DFT results

Ag at the Σ7 (321)[-111] symmetric tilt grain boundary in bcc Mo, one solute atom per 0.93 nm² by RPBE (remark: the same calculation in r2SCAN missed its lab check) → E_seg at the most favorable segregation site, relative to a substitutional site in bulk Mo (negative if bound) -0.84 eV